Simulation summary

PdPt2NiGe2 (P3m1) by GGA-PBEsol -> volume 14.8 A^3/atom
barium hexafluoridorhodate(IV) (R-3m) by SevenNet-0 (machine-learned potential) -> volume 15.2 A^3/atom
Cu4HF3 (Pm-3m) by HSE06 -> volume 11.1 A^3/atom
LuBi (Pm-3m) by LDA -> volume 25.8 A^3/atom